- intermetallic Ti3RhPt2 in #123: r²SCAN formation energy from the elements -0.90 eV/atom
- intermetallic YPtZnAl2 in #107: r2SCAN+SOC formation energy from the elements -0.84 eV/atom
- TaPt2 in Cmcm: GGA-PBEsol formation energy from the elements -0.76 eV/atom
- Rb2PdH6 in Fm-3m: r2SCAN+D3(BJ)-ATM formation energy from the elements -0.30 eV/atom
- Ta3W5 in P4/mmm: MACE-MPA-0 (machine-learned potential) formation energy from the elements -0.11 eV/atom
- Mn2InSbO6 in R3: GGA-PBEsol (remark: not the ground state) formation energy from the elements -1.43 eV/atom
- cubic dititanium carbide: LDA (remark: doubtful: it includes the strain energy of another functional's geometry) formation energy from the elements -0.71 eV/atom
- potassium lead iridium hydride (KPbIrH6) in #156: GGA-PBEsol formation energy from the elements -0.18 eV/atom